| compound | symmetry | lab value | functional | result |
|---|---|---|---|---|
| K$_2$Ba$_2$V$_3$F$_{12}$ | R$\bar{3}$ | - | r2SCAN+U | density 4.10 g/cm³; energy relative to competing phases 97 meV/atom |
| Gd$_2$MoO$_6$ | Ccce | - | r2SCAN | density 7.00 g/cm³; cohesive energy per atom 6.55 eV/atom |
| K$_2$GeO$_2$S | C2/m | - | r2SCAN | density 2.76 g/cm³; energy relative to competing phases 34 meV/atom; cohesive energy per atom 3.99 eV/atom |
| CaY3H6 | R-3m | - | PBE | density 3.62 g/cm³; energy relative to competing phases 50 meV/atom; cohesive energy per atom 3.40 eV/atom; density of states at the Fermi level 0.40 per eV per atom |
| Rb$_2$VF$_6$ | I4/mmm | - | r2SCAN+U | density 3.60 g/cm³; energy relative to competing phases 12 meV/atom |
| Na2ZnF6 | Fm-3m | - | r2SCAN | density 3.40 g/cm³; energy relative to competing phases 102 meV/atom; cohesive energy per atom 3.10 eV/atom |
| TiFeCo$_2$ | P4/mmm | - | r2SCAN | density 7.42 g/cm³; energy relative to competing phases 13 meV/atom; cohesive energy per atom 5.00 eV/atom; density of states at the Fermi level 0.34 per eV per atom |
| MnOF | P4$_1$2$_1$2 | - | PBE | density 4.60 g/cm³; energy relative to competing phases 24 meV/atom; cohesive energy per atom 4.71 eV/atom |
| RbReO4 | I-42m | RbReO4 (H0_4, I41/a): density 4.99 g/cm³ | r2SCAN | density 4.35 g/cm³; cohesive energy per atom 5.28 eV/atom |
| UO2 | Pnma | UO2 (uraninite, Fm-3m): density 10.9 g/cm³ | r2SCAN+U | density 11.74 g/cm³; energy relative to competing phases 113 meV/atom |
| CsCuCdS$_2$ | Cmme | - | r2SCAN+rVV10 | density 4.71 g/cm³; cohesive energy per atom 3.36 eV/atom |
| KOsO$_3$ | R$\bar{3}$ | - | r2SCAN | density 6.23 g/cm³; cohesive energy per atom 4.84 eV/atom |
| potassium bismuth fluoride (KBiF4) | P4/mmm, no. 123 | - | r2SCAN | density 5.48 g/cm³; energy relative to competing phases 23 meV/atom; cohesive energy per atom 3.88 eV/atom |
| MnVO3 | Im-3 | - | r2SCAN | density 5.14 g/cm³; energy relative to competing phases 43 meV/atom; cohesive energy per atom 5.64 eV/atom; density of states at the Fermi level 0.49 per eV per atom |
| Mn(N$_3$)$_2$ (manganese diazide) | P$\bar{3}$m1 | - | PBE | density 2.21 g/cm³; energy relative to competing phases 580 meV/atom; cohesive energy per atom 4.59 eV/atom |
| Ba5Bi3 | P63/mcm | density 6.31 g/cm³ (Mn5Si3 type, X-ray diffraction) | r2SCAN | density 6.03 g/cm³; energy relative to competing phases -37 meV/atom; cohesive energy per atom 3.28 eV/atom |
| Hf$_3$As$_2$ | Pnma | - | r2SCAN | density 11.75 g/cm³; cohesive energy per atom 5.99 eV/atom; density of states at the Fermi level 0.404 per eV per atom |
| B1 terbium monotelluride | - | - | PBE | density 8.06 g/cm³; energy relative to competing phases 14 meV/atom; density of states at the Fermi level 0.58 per eV per atom |
| HgTiO$_3$ (mercury titanate) | R$\bar{3}$ | - | r2SCAN | density 7.96 g/cm³; energy relative to competing phases 55 meV/atom; cohesive energy per atom 4.84 eV/atom |
| KBe$_2$F$_5$ | P31m | - | r2SCAN+rVV10 | density 2.66 g/cm³; energy relative to competing phases 17 meV/atom; cohesive energy per atom 5.08 eV/atom |
| CaY2As2Br2 | R-3m | - | PBE | density 4.08 g/cm³; energy relative to competing phases 143 meV/atom; cohesive energy per atom 4.35 eV/atom |
| Na$_4$Ni$_3$Sb$_2$O$_{10}$ | C2/m | - | r2SCAN+U | density 5.13 g/cm³; energy relative to competing phases 18 meV/atom |
| Rb2CuSbSe4 | P21/m | - | r2SCAN | density 4.01 g/cm³; energy relative to competing phases 63 meV/atom; cohesive energy per atom 2.97 eV/atom |
| Fe$_2$Se$_3$ (diiron triselenide) | C2/m | - | r2SCAN | density 4.39 g/cm³; cohesive energy per atom 3.70 eV/atom |
| BeF$_2$ (beryllium difluoride) | P$\bar{6}$2c | BeF2 (amorphous): density 1.986 g/cm³ (298 K); BeF2 (cristobalite): cohesive energy 4.94 eV per atom | r2SCAN+rVV10 | density 2.37 g/cm³; cohesive energy per atom 5.39 eV/atom |
| NaTl$_2$YF$_6$ | Fm$\bar{3}$m | - | PBE | density 5.80 g/cm³; energy relative to competing phases 5 meV/atom; cohesive energy per atom 4.52 eV/atom |
| NaCuO2 | Cmcm | - | r2SCAN+rVV10 | density 3.92 g/cm³; cohesive energy per atom 3.91 eV/atom |
| V$_2$H (divanadium hydride) | P4/nmm | - | PBE | density 5.82 g/cm³; cohesive energy per atom 4.49 eV/atom; density of states at the Fermi level 0.77 per eV per atom |
| PtBe$_2$Al | I4/mmm | - | r2SCAN | density 8.68 g/cm³; energy relative to competing phases 172 meV/atom; cohesive energy per atom 4.75 eV/atom; density of states at the Fermi level 0.15 per eV per atom |
| SrMnZnAs2 | P-3m1 | - | r2SCAN+rVV10 | density 5.29 g/cm³; energy relative to competing phases 2 meV/atom; cohesive energy per atom 3.51 eV/atom |
| Ba$_2$Zn$_3$P$_2$O$_2$ | I4/mmm | - | r2SCAN+rVV10 | density 5.75 g/cm³; cohesive energy per atom 3.98 eV/atom |
| PdSn$_2$ | I4$_1$/acd | - | r2SCAN | density 8.72 g/cm³; energy relative to competing phases 7 meV/atom; cohesive energy per atom 3.87 eV/atom; density of states at the Fermi level 0.34 per eV per atom |